{"compound": "tetragonal niobium phosphide", "space_group": "I4_1md", "system": "isolated [110] wire in vacuum, 0.93 nm in diameter,, 20 atoms per repeat, as Nb10P10, 300 K, current along the wire", "method": "DFT (r2SCAN)", "remark": "not checked against measurements; partly reconstructed from the ideal cut; magnetic here, unlike the bulk, perhaps spuriously; functionals differ widely on its moments; another spin state competes; the k-mesh may miscount a channel", "ballistic conductance G with a rigid -0.2 eV shift of the Fermi level [G₀]": 3.38, "ballistic conductance G with a rigid -0.1 eV shift of the Fermi level [G₀]": 3.37, "ballistic conductance G with a rigid +0.1 eV shift of the Fermi level [G₀]": 4.28, "ballistic conductance G with a rigid +0.2 eV shift of the Fermi level [G₀]": 3.51}
{"compound": "amorphous phosphosilicate with a 1:8 phosphorus-to-silicon atom ratio (represented by Si32P4O74)", "system": "reaction P=O + H2O → P(OH)-OH of one molecule with one P=O bond, at one 1.45 Å bond picked as typical, with the attacked P bonded to O at 1.45, O at 1.55, O at 1.55 and O at 1.59 Å, and the double bond's O to 1 P", "method": "rev-vdW-DF2 on r2SCAN+rVV10 geometries", "remark": "barely checked against measurements; the glass is a bond-switching model; probably about 0.2 eV too low, to judge by coupled cluster on molecules", "transition-state energy relative to the gas-phase molecule and pristine glass [eV]": 1.00, "ΔE‡ relative to the molecule's lowest minimum beside the bond [eV]": 1.47}
{"compound": "amorphous InGaZnO4 quenched at 3 K/ps", "system": "O atom (bonded to 1 In, 1 Ga and 1 Zn at 1.88 to 2.09 Å), defect-free, quenched sample 3", "method": "LAK on r2SCAN geometries", "remark": "such values missed their lab check; a learned potential made the glass", "¹⁷O C_Q [MHz]": 3.94}
{"compound": "gas-phase ion-pair formation e⁻ + ZrCp(NH2)2 → ZrCp(NH2)⁺ + NH2⁻ + e⁻", "method": "B2GP-PLYP-D3(BJ)//ωB97X-D3(BJ)", "remark": "not checked against measurements", "thermochemical reaction threshold ΔE(0 K) [eV]": 9.44}
{"compound": "Si(001) surface with a 2×1 surface unit cell and Cl termination", "system": "reaction GeH2(g) + Cl* → GeH2Cl* (insertion in a surface bond) at a surface Ge atom next to Ge, 2.36 nm² cell", "method": "r2SCAN+rVV10", "remark": "not checked against measurements; a barrierless path may exist", "Ea from the adsorbed state [eV]": 0.04, "energy of the transition state above the separated reactants [eV]": -0.55, "ΔE‡_rev [eV]": 1.80, "effective energy barrier (largest climb from any state to any later state on the path) [eV]": 0.04}
{"compound": "bare W(110) slab", "system": "reaction Mo(PhEt)2 → C16H19Mo* + H* (by C-H scission; Mo(PhEt)2 = bis(ethylbenzene)molybdenum) at a full inhibitor layer of pyridine (bound by pyridine → C5H4N* + ½ H2; 4.7 per nm²), less one molecule per cell,, 1.48 nm² cell", "method": "optB88-vdW//r2SCAN+rVV10", "remark": "not checked against measurements; a spectator ligand has slipped on or left its metal; other bonds change too; the inhibitors move aside, over an unknown barrier", "activation barrier relative to the adsorbed state [eV]": 1.36}
{"compound": "one Al atom on a suspended graphene membrane with two adjacent carbon atoms missing", "method": "RPBE on r2SCAN+rVV10 geometries", "remark": "the same calculation in r2SCAN+rVV10 missed its lab check", "E_ads at the most favorable site, referenced to the isolated atom, positive for binding [eV]": 4.13, "ETS (through-sheet penetration, free atom = 0) [eV]": -1.33, "energy relative to an adatom on the pristine sheet at its deepest site [eV]": -3.48, "transition-state energy of through-layer migration, adatom on the pristine layer as reference [eV]": -0.68}
{"compound": "surface reaction PF2_ads → PF_ads + F_ads on single-crystal Mo(110)", "method": "rev-vdW-DF2", "remark": "this method missed its lab check", "transition-state energy relative to the adsorbed reactant [eV]": 0.02}
{"compound": "*AlClI3 → *AlI3 + *Cl on the Al/Ni-terminated NiAl(110) facet", "method": "rev-vdW-DF2", "remark": "this method puts whole depositions too far uphill; an adsorbate has partly split", "reaction energy with each species adsorbed separately [eV]": 0.47}
{"compound": "cubic nickel disilicide", "space_group": "Fm-3m", "system": "silicon interstitial", "method": "DFT (r2SCAN)", "remark": "not checked against measurements; its lowest form is Si on Ni's site plus Ni interstitial; which defect holds an off-stoichiometry is unsure", "defect formation energy (effective), E_f^eff, for the on-stoichiometry crystal at 300 °C [eV]": 3.69, "pair binding energy (positive means attraction) for Si on Ni's site and Ni interstitial [eV]": -0.06}
{"compound": "free-standing (-111) slab of monoclinic (P21/c) HfO2 with 5 cation layers", "system": "with 2 × (O replaced by 2 F) on each face per 44 Å² cell", "method": "one-shot HSE06 on r2SCAN+rVV10 orbitals and geometries", "remark": "not checked against measurements", "γ_surf (mean of both faces, relative to the crystal and free HF and H2O at 0 K) [J m-2]": -0.23, "energy with respect to the bulk monoclinic (P21/c) phase and isolated HF and H2O molecules at 0 K [meV per cation]": -61.6, "total-energy change per oxygen atom of the bare film replaced by 2 F, with uptake of HF and release of H2O (exothermic if negative) [eV]": -1.845, "IP − IP_bare (each from the bulk valence band edge and averaged over both faces) [eV]": 1.03}
{"compound": "Ir(111) (clean surface)", "system": "surface Ir atom (bonded to H and 9 Ir, and to Si of the adsorbate; 0.2 Å above the adsorbate-free surface's top heavy atom) beside reacted SiHMe3 (split into C3H9Si (on Ir) and H (on Ir)), coverage 0.98 per nm²", "method": "r2SCAN on r2SCAN+rVV10 geometries", "remark": "other products may be lower", "Bader charge on Ir in the ground state [e]": -0.47, "Bader charge on Ir in the core-hole state, including the charge of the hole [e]": -0.58}